First-principles data

r2SCAN run on HfZrCuZn (P4mm, no. 99) finished: magnitude of the Zr quadrupole coupling constant = 6.44 MHz, highest-frequency Zr NQR line = 1.88 MHz, Vzz(Cu) = -1.08 ×10²¹ V/m², Cu quadrupolar asymmetry parameter ηQ = 0.01, magnitude of the Cu quadrupole coupling constant = 5.75 MHz, highest-frequency Cu NQR line = 2.87 MHz
r2SCAN run on Zr2MnZn6 (P-3m1, no. 164) finished: magnitude of the Mn quadrupole coupling constant = 12.3 MHz, highest-frequency Mn NQR line = 3.69 MHz, Vzz(Zn) = 2.27 ×10²¹ V/m², Zn quadrupolar asymmetry parameter ηQ = 0.29, magnitude of the Zn quadrupole coupling constant = 6.69 MHz, highest-frequency Zn NQR line = 1.97 MHz
r2SCAN run on Sr2Rh4GeBi3 (P-4m2, no. 115) finished: magnitude of the Ge quadrupole coupling constant = 36.0 MHz, highest-frequency Ge NQR line = 6.01 MHz
r2SCAN run on LaGeSi (Immm, no. 71) finished: magnitude of the Ge quadrupole coupling constant = 43.1 MHz, highest-frequency Ge NQR line = 7.00 MHz, Vzz(Si) = -2.79 ×10²¹ V/m², Si quadrupolar asymmetry parameter ηQ = 0.76
r2SCAN run on Cs3PmSb2O6 (P-3m1, no. 164) finished: magnitude of the O quadrupole coupling constant = 4.98 MHz, highest-frequency O NQR line = 1.49 MHz
r2SCAN run on Ta4InGeC2 (P-6m2, no. 187) finished: magnitude of the Ge quadrupole coupling constant = 53.3 MHz, highest-frequency Ge NQR line = 8.89 MHz, Vzz(C) = 0.02 ×10²¹ V/m²
r2SCAN run on Ca2MgPt3 (R-3m, no. 166) finished: magnitude of the Mg quadrupole coupling constant = 12.4 MHz, highest-frequency Mg NQR line = 3.72 MHz
r2SCAN run on ZrNi2Pd (P4/mmm, no. 123) finished: magnitude of the Ni quadrupole coupling constant = 15.5 MHz, highest-frequency Ni NQR line = 8.30 MHz, Vzz(Pd) = -7.38 ×10²¹ V/m², Pd quadrupolar asymmetry parameter ηQ = 0.00, magnitude of the Pd quadrupole coupling constant = 118 MHz, highest-frequency Pd NQR line = 35.3 MHz